Computed values

Sr2Mo3O5 (I4/mmm) by r2SCAN => largest atomic moment 0.83 μB, magnetisation 0.00 T, size of the spin polarisation at Fermi level 0.00 %, lead of parallel spins over the best other order -189.6 meV per magnetic atom